Ni-doped m-Hf₀.₅Zr₀.₅O₂ (P21/c), 9.38 cat% Ni, with 4.69% compensating O vacancies, fully relaxed, single Zr₁₅Hf₁₄Ni₃O₆₁ SQS; HSE06 on r²SCAN+rVV10 geometries (remark: not checked against measurements); calculated band gap (counting any defect levels) 4.26 eV
SiCl₄/NiSi(010), clean surface, Pnma setting (b shortest), adsorbed without dissociation, 0.89/nm²; rev-vdW-DF2 (remark: not checked against measurements; may include a relaxation of the slab itself; the thin slab distorts; the surface is metastable, as it has a lower form; at best metastable, as a reacted form is lower in r2SCAN+rVV10); adsorption energy (negative if bound) -1.22 eV
reaction TaCp2* → Ta(cyclo[CCHCHCHCH])(Cp)* + H* on Si-terminated TaSi2(10-12); r²SCAN+rVV10//rev-vdW-DF2 (remark: this method puts whole depositions too far uphill); reaction energy (each species adsorbed separately) -1.13 eV
single Pt atom on free-standing ML h-BN with an N-rich 5-7 tilt grain boundary (N-N bonds, misorientation 21.8°); RPBE on r²SCAN+rVV10 geometries (remark: the same calculation in r2SCAN+rVV10 missed its lab check); binding energy (at its deepest site, against the free atom, positive if bound) 1.72 eV; energy relative to the free atom (at the transition state for passing through) 0.62 eV; energy relative to an adatom on the pristine sheet (at its deepest site) -0.69 eV; energy relative to an adatom on the pristine sheet (at the transition state for passing through) 1.65 eV
layered hexagonal (held flat) AlN with In on 16.7% of the cation sites, clamped to the wurtzite phase's (0001) plane at +3% biaxial strain, one quasi-random Al40In8N48 cell; DFT-PBEsol (remark: not checked against measurements); energy relative to the wurtzite film 273.3 meV per formula unit
dissociation of adsorbed SiHF₃ into adsorbed SiHF₂ and adsorbed F on the Ru/Si-terminated (110) surface of CsCl-type RuSi; r²SCAN+rVV10//rev-vdW-DF2 (remark: not checked against measurements; a pose with a barely broken bond is lower); reaction energy (each species adsorbed separately) -0.54 eV
gaseous MoO2F2, 10 Pa mixed with 100 Pa of N₂; unimolecular rate theory on r²SCAN-D4//PBE0-D3(BJ) (remark: the same calculation in ωB97M-V missed its lab check on main-group rates); log10 of an upper bound on the total one-step unimolecular decomposition rate in s⁻¹ (100 °C) -61.3; log10 of an upper bound on the total one-step unimolecular decomposition rate in s⁻¹ (200 °C) -44.9; log10 of an upper bound on the total one-step unimolecular decomposition rate in s⁻¹ (300 °C) -34.3; log10 of an upper bound on the total one-step unimolecular decomposition rate in s⁻¹ (400 °C) -27.0
H₂O on clean Pd(111), adsorbed without dissociation, 0.95/nm²; r²SCAN+rVV10; shortest bond from adsorbate O to surface Pd 2.32 Å; largest change in O-H bond length on adsorption 0.007 Å
AlCl₂* → AlCl* + Cl* on the Al-terminated θ-CuAl₂(001) surface; rev-vdW-DF2 (remark: this method missed its lab check); activation barrier from the adsorbed reactant 0.42 eV
an isolated pair of neutral F and V atoms, lowest electronic state found, classical scattering by the repulsive part of the potential, by centre-of-mass energy; scalar-relativistic ωB97M-V (remark: not checked against measurements); momentum-transfer cross section (at 100 eV) 2.15 Å²; momentum-transfer cross section (at 300 eV) 1.25 Å²; momentum-transfer cross section (at 1000 eV) 0.617 Å²; momentum-transfer cross section (at 3000 eV) 0.260 Å²
the reaction Ti(CH3CH(CH2)CH3)CpCl2* + H* → TiCpCl2* + CH3CH(CH3)CH3* on Al-terminated γ-TiAl(110); r²SCAN+rVV10//rev-vdW-DF2 (remark: this method puts whole depositions too far uphill; the energy of spin polarization is rev-vdW-DF2's; the slab's lower magnetic state isn't used); reaction energy (each species adsorbed separately) -0.85 eV
polar orthorhombic Pca21 phase of HfO₂ in which lanthanum replaces 6.25% of the cations, filling consecutive cation planes normal to c one at a time, and 1.56% of the oxygen atoms are removed for charge balance, Hf₃₀La₂O₆₃ cell, zero applied stress, homogeneous P reversal with polar → spacer and spacer → polar layer transformation; HSE06 on r²SCAN+rVV10 geometries (remark: not checked against measurements; may be too low, as this method's own top may lie elsewhere); switching barrier 40.4 meV per formula unit
indium gallium oxide (amorphous, 1 In per 1 Ga), O atom (bonded to 2 In and 1 Ga; 2.87 Å from the defect) at an O vacancy holding two H (charge 0; as two H on metals; the missing O was bonded to 2 In and 1 Ga; nearest metals Ga at 1.9 Å, In at 2.1 Å, In at 2.2 Å, Ga at 3.6 Å and In at 3.7 Å); HSE06 on r²SCAN geometries (remark: such values missed their lab check; a learned potential made the glass); quadrupole coupling C_Q of ¹⁷O 5.39 MHz
interstitial O in the Rh(111) subsurface, least tightly bound of 3 adsorbed O per cell (5.3 per nm²), incorporated at its most favorable site up to 2.15 Å into the slab, with the others kept on the surface; rev-vdW-DF2; height of O above the clean surface's top atoms -0.35 Å; distance from O to the nearest Rh 1.88 Å; distance from O to the nearest other O of the layer 3.84 Å; Bader charge of O -0.83 e
clean Cu(111), full inhibitor layer of FC6H4NH2 (bound by FC6H4NH2 → C6H5NF* + ½ H2), 1.48 nm² supercell, coverage of 5.4 molecules/nm²; r²SCAN+rVV10 (remark: the full layer is unfavourable at 200 °C and 100 Pa); mean length of the N-Cu bonds to the surface 2.04 Å; mean Bader charge of a molecule's largest adsorbed fragment -0.48 e; change in the cell's dipole moment from the uninhibited surface (positive if its positive end points outward) -0.14 e Å
amorphous Si₃N₄ with surface densities of 4.3 NH₂ and 4.3 NH per nm², reaction N-H* + Ru(EtCp)2 → N-Ru(EtCp)* + EtCpH (Ru(EtCp)2 = bis(ethylcyclopentadienyl)ruthenium), lateral cell area 1.16 nm², under 10 Pa of gas; transition-state theory on optB88-vdW//r²SCAN+rVV10 (remark: r2SCAN+rVV10 missed its lab check on sticking probabilities; a higher saddle may lie on the way; a lower path may exist; crowded by its periodic images; its edge-sharing tetrahedra may be unusually reactive; one patch of a glass that a learned potential made; the slab has a lower form); Arrhenius activation energy of the reaction from the adsorbed state (250 °C) 2.24 eV; log10 of the rate constant of the reaction from the adsorbed state in s⁻¹ (250 °C) -9.3
(101) surface of α-cristobalite SiO₂ with a single-silanol density of 4.9 nm⁻², Hf atom (in Cl2HHfSe; bonded to 2 Cl and Se, and to 2 O of the surface) of the adsorbed product of the step O-HfCl3* + H2Se → O-HfCl2(SeH)* + HCl (earlier: HfCl4 binds at O-H and loses Cl as HCl), coverage = 0.61/nm2; HSE06 ΔSCF on r²SCAN+rVV10 geometries (remark: not checked against measurements; the product may have lower forms; less sure for a transition metal in a compound); core-level Hf 4f7/2 binding-energy shift (relative to Hf bonded to 4 Cl in gaseous HfCl4) -1.33 eV
homogeneous gas reaction WOF₄ + HCl → W(OH)ClF₄ (addition route); ωB97X-D3(BJ); reaction entropy at 298 K and 1 bar -123.8 J/(mol K); zero-point contribution to the reaction enthalpy 10.5 kJ/mol
model 3 of a 4H-SiC slab with SiO₂-covered polar surfaces, Si atom (bonded to 4 C at 1.80 to 1.92 Å; 1.8 Å from the defect's centre; 1.3 Å into the 4H-SiC from the interface at the C face (000-1) of 4H-SiC) at a C dangling bond (backed by three Si) (charge -1; 0.7 Å into the 4H-SiC from the interface at the C face (000-1) of 4H-SiC) in a stack; r²SCAN ΔSCF on HSE06 geometries (remark: atoms' shifts narrowly missed their lab check; one small model of the interface; the frozen core made Si's shifts 12% too large in test molecules); core-level Si 2p binding-energy shift (relative to the same atom without the defect) -1.00 eV
clean TiN (100) facet, full inhibitor layer of pentanenitrile (bound by BuCN → C5H8N* + ½ H2), 1.78 nm² supercell, coverage of 2.8 molecules/nm²; r²SCAN+rVV10; mean length of the C-Ti bonds to the surface 2.38 Å; mean length of the N-Ti bonds to the surface 2.20 Å; mean Bader charge of a molecule's largest adsorbed fragment -0.65 e; change in the cell's dipole moment from the uninhibited surface (positive if its positive end points outward) -0.74 e Å
B at the coincidence interface between Ru(0001) and β-Si₃N₄(0001), 1 solute per 1.58 nm², 25:3 surface unit cell match, twist angle 30°, Si₃N₄ strain 2.6% and 2.6%; DFT-r2SCAN (remark: this method missed its lab check; an idealized interface, with no sites tried inside the Si3N4; includes a transfer of charge that parted faces wouldn't have); Rice-Wang change in the work of separation per solute atom (negative if embrittling) (solute on the Si3N4 fracture surface) 1.19 eV; change in the work of separation per area (solute on the Si3N4 fracture surface) 0.12 J/m²
Ni₄Hf₃Ge₄ in Immm, relaxed using the r2SCAN functional, a the shortest axis and c the longest; DFT-r2SCAN; product ρλ of resistivity and mean free path (constant mean free path, along a) 27.5 ×10⁻¹⁶ Ω m²; product ρλ of resistivity and mean free path (constant mean free path, along b) 38.6 ×10⁻¹⁶ Ω m²; product ρλ of resistivity and mean free path (constant mean free path, along c) 56.9 ×10⁻¹⁶ Ω m²; product ρλ of resistivity and mean free path (constant mean free path, from the conductivity's mean over directions) 37.6 ×10⁻¹⁶ Ω m²
IGZO in R3m, substitutional Zr impurity at the Zn site, ordered host, defect charge +2, defect density 1E20/cm³, carrier scattering of phonons omitted, direction-averaged; PBEsol (partly with r²SCAN force constants) + T-matrix and Boltzmann transport (remark: the same calculation in r2SCAN missed its lab check on dopants that give free carriers; the real, disordered material conducts heat much less well); lattice thermal conductivity at 300 K (with only the defect's mass change) 22.5 W/(m K)
indium zinc oxide (amorphous, 5 In per 1 Zn), O atom (neighbours In at 2.12 Å (which has 6 O), In at 2.15 Å (5 O), In at 2.16 Å (6 O), In at 2.22 Å (6 O)), pristine structure from quench run 1; r²SCAN ΔSCF (remark: not checked against measurements; a learned potential made the glass); core-level O 1s binding-energy shift (relative to its element's mean in the defect-free film) 0.25 eV
diamond cubic elemental silicon, C at a substitutional site next to Al at a substitutional site, charge -1, C3v symmetry, local vibrational mode: the 2nd highest of 2; RPBE at r²SCAN's lattice; harmonic wavenumber (64-site cell, one k-point) 580 cm-1
PtSi in Pnma, free-standing 0.72 nm thick (010) film, 4 atomic layers, 300 K, current along [001]; RPBE on rescaled r²SCAN geometries (remark: not checked against measurements); ballistic conductance per width (Fermi level shifted by -0.2 eV) 3.35 G₀/nm; ballistic conductance per width (Fermi level shifted by -0.1 eV) 3.49 G₀/nm; ballistic conductance per width (Fermi level shifted by +0.1 eV) 3.53 G₀/nm; ballistic conductance per width (Fermi level shifted by +0.2 eV) 3.35 G₀/nm
wurtzite ZnO containing 25 at.% cadmium relative to total cations, film orientation (0001), +3% biaxial strain, Zn₃₆Cd₁₂O₄₈ simulation cell, one quasi-random structure; r²SCAN+rVV10; mean Born effective charge of Zn (perpendicular to c) 2.18 e; mean Born effective charge of Zn (along c) 2.13 e; mean Born effective charge of Cd (perpendicular to c) 2.24 e; mean Born effective charge of Cd (along c) 2.28 e; mean Born effective charge of O (perpendicular to c) -2.20 e; mean Born effective charge of O (along c) -2.17 e
Ru(cyclo[C(CHCH3)CHCHCHCH])(EtCp) adsorbed on Ru(0001); r²SCAN+rVV10//rev-vdW-DF2 (remark: the same calculation in rev-vdW-DF2 missed its lab check); formation energy (against Ru(s), CH4(g) and H2(g)) 12.53 eV
indium zinc oxide (amorphous, 1 In per 1 Zn), O atom (bonded to 1 In and 3 Zn; 3.23 Å from the defect) at an O vacancy (charge +2; the missing O was bonded to 1 In and 3 Zn; nearest metals Zn at 2.3 Å, Zn at 2.3 Å, Zn at 2.5 Å, In at 2.5 Å and Zn at 3.0 Å); DFT-r2SCAN (remark: such values missed their lab check; a learned potential made the glass); quadrupole coupling C_Q of ¹⁷O -2.69 MHz; field-gradient asymmetry η 0.28
the gas-phase ligand exchange Nb((CH3)3CN)(N(CH3)2)3 + AlH3 → NbH((CH3)3CN)(N(CH3)2)2 + AlH2(N(CH3)2); PBE0-D3(BJ)//ωB97X-D3(BJ) (remark: not checked against measurements); reaction enthalpy at 298 K -9.7 kJ/mol
In_6 supported on single-layer h-BN, unreacted adsorbed state; r²SCAN+rVV10 (remark: this method missed its lab check); energy of the heaped or upright form less the flat-lying form -0.29 eV
perovskite BaTiO₃ with 1 N_O and 1 F_O substitutions in 8 formula units, most stable configuration found, fully relaxed, monoclinic Cm, pseudocubic a ≤ b ≤ c; r²SCAN+rVV10 (remark: not checked against measurements; includes local shifts around the defects); mean polar displacement of Ti along a 0.060 Å; mean polar displacement of Ti along b 0.060 Å; mean polar displacement of Ti along c 0.126 Å